At the PBEsol level, CsRbNiH4 [I-4m2, no. 119] shows a lowest q = 0 optical phonon frequency ν_opt (minus sign if imaginary) of 43.27 1/cm. According to PBEsol, MgHg5S6 [R32, no. 155] (remark: doubtful: it relaxed to a cell whose proportions differ from the given one's by over 8%) has a lowest q = 0 optical phonon frequency ν_opt (minus sign if imaginary) of -41.11 1/cm.